| Compound | Symmetry | Case | Functional | Result |
|---|---|---|---|---|
| m-HfO2 | - | substitutional W on the Hf site complexed with a H interstitial, charge -1, spin 1, about C1 symmetry, nucleus: O with 3 Hf at 2.15 to 2.19 Å and 1 W at 2.28 Å, 2.28 Å from the atom with the most spin | HSE06 | ¹⁷O Fermi contact term -7.64 MHz; anisotropic ¹⁷O hyperfine coupling constant b (A∥ = a + 2b) -2.66 MHz; e²qQ/h for ¹⁷O -0.49 MHz; asymmetry of the EFG tensor 0.70; Voronoi spin population of the atom 0.057 electrons; local s-channel spin population (PAW-sphere projection) 0.002 electrons |
| monoclinic ZrO2 | P21/c | Nb on Zr's site next to Si on Zr's site, charge -1, spin 1, about C1 symmetry, nucleus: O with 1 Si at 1.69 Å, 1 Zr at 2.16 Å and 1 Nb at 2.26 Å, 2.26 Å from the atom with the most spin | PBEsol on HSE06 geometries | ¹⁷O Fermi contact term 1.68 MHz; anisotropic ¹⁷O hyperfine coupling constant b (A∥ = a + 2b) -1.83 MHz; e²qQ/h for ¹⁷O -3.61 MHz; Voronoi spin population of the atom 0.060 electrons |